DFT results

| Compound | Space group | System | Method | Remark | Density of states within about 0.2 eV of the Fermi energy [states/eV per atom] |
|---|---|---|---|---|---|
| WMo₄C₅ (0 1 0) surface | No. 38 | t_film = 21.7 Å | r²SCAN | - | 0.278 |
| body-centered cubic Mo (1 1 0) surface | - | t_film = 20.1 Å | r²SCAN | - | 0.705 |
| MoPAs (0 1 0) surface | No. 36 | t_film = 11.6 Å | LDA | - | 0.358 |
| PtAu | - | (110) surface slab, thickness ≈ 12 Å, indexed as {100} in the underlying cubic cell, Pd substituted for the outermost Au | PW91 | doubtful | 1.250 |